First-principles data

tetragonal TaSr2O4 in I4/mmm, no. 139 | r²SCAN+rVV10 | energy of formation: -3.12 eV/atom